We ran DFT (r2SCAN) on tetragonal CoFe2Ni2Pt (space group P4mm, #99) (-0.8% equibiaxial strain in (110)) and found that its strain normal to the (110) plane is 1.212 %. When cubic AgCl6I (space group Fm-3m, #225) is calculated with DFT (LDA), the volume is 32.1 Å³/atom. When hexagonal Al3Cu2Sc (space group P6/mmm, #191) is calculated with hybrid DFT (HSE06), the formation energy is -0.37 eV/atom. When tetragonal BiGaO2S (space group P4mm, #99) is calculated with DFT (r2SCAN), the volume is 16.2 Å³/atom.